Calculated properties

Nb₃Mo₃C₄ (P4mm), at p = 5 GPa | r2SCAN | ΔV/V -1.758 %
Al₂PBr (R-3m), at p = 1.5 GPa | PBE | ΔV/V -2.933 %
InScZnO₄ (R3m), at p = 12 GPa | LDA | ΔV/V -6.063 %
Ti₆GaBSb (P-6), at p = 16 GPa | PBE | ΔV/V -9.629 %
β-Si₃N₄, at p = 3 GPa | PBEsol | ΔV/V -1.200 %
Zr₄WSi₅ (R-3m), at p = 6 GPa | r2SCAN | ΔV/V -4.189 %
10H-ZnS (P6₃mc), at p = 4.5 GPa | PBE | ΔV/V -5.550 %
Sr₂HfSnO₆ (P4/mmm), at p = 6 GPa | PBEsol | ΔV/V -3.282 %